Computed values

Co4Zn in I4/m by OFR2 → DOS within ~0.2 eV of EF 0.998 states/eV per atom, DOS spin polarization near EF -67.29 %, largest local magnetic moment (spin contribution) 1.643 Bohr magnetons
Ta3NbC2N2 in P-6m2, (11-20) surface, 7.4 Å film by PBEsol → DOS within ~0.2 eV of EF 0.609 states/eV per atom